Calculated properties

r²SCAN run on CaAu5Al2 (Immm) finished: formation energy from the elements = -0.49 eV/atom
r²SCAN run on W3Al2Si4 (C2) finished: formation energy from the elements = -0.27 eV/atom
r²SCAN run on CaPd6Cu6 (Immm) finished: formation energy from the elements = -0.26 eV/atom
r²SCAN run on C14 Cu2Cd finished: formation energy from the elements = 0.00 eV/atom [experiment: Cu2Cd (MgZn2 type (C14), P63/mmc): formation enthalpy -6.4 kJ/mol (298 K)]
r²SCAN+rVV10 run on Sr4Se3S (P4/mmm) finished: formation energy from the elements = -2.40 eV/atom
r²SCAN run on LaRhPd2Al4 (R-3m) finished: formation energy from the elements = -0.86 eV/atom
r²SCAN+rVV10 run on La6MgGe2Se14 (P3) finished: formation energy from the elements = -1.79 eV/atom
r²SCAN run on Ca11Zn4In9 (Cmmm) finished: formation energy from the elements = -0.48 eV/atom
r²SCAN+rVV10 run on Tl3Nd2AcTe6 (C2/m) finished: formation energy from the elements = -1.27 eV/atom
r²SCAN run on TiVMn2 (Fm-3m) finished: formation energy from the elements = -0.16 eV/atom
r²SCAN run on Ag4OF3 (C2/m) finished: formation energy from the elements = -0.84 eV/atom
r²SCAN run on Hf2Pd2Ag (P4/mbm) finished: formation energy from the elements = -0.49 eV/atom
r²SCAN run on Zr2Mn (P-3m1) finished: formation energy from the elements = 0.08 eV/atom
r²SCAN+rVV10 run on Ca5Al2Bi6 (Pbam) finished: formation energy from the elements = -0.76 eV/atom
r²SCAN+rVV10 run on Fr2KErCl6 (Fm-3m) finished: formation energy from the elements = -2.54 eV/atom
r²SCAN run on PbTh(PO4)2 (P-1) finished: formation energy from the elements = -2.81 eV/atom